Calculated properties

[r²SCAN+rVV10] Sr₂VN₃ in C2/c (remark: no self-trapped carrier was found): self-trapping energy for holes = 0.00 eV
[r2SCAN meta-GGA] wurtzstannite Cu₂CdGeS₄ (remark: no self-trapped carrier was found): self-trapping energy for holes = 0.00 eV
[r2SCAN meta-GGA] TiSi₂O₆ in C2: self-trapping energy for holes = 0.518 eV, depth of the hole polaron level = 1.61 eV
[r2SCAN meta-GGA] AgZn₂InTe₄ in I4̄ (remark: no self-trapped carrier was found): self-trapping energy for holes = 0.00 eV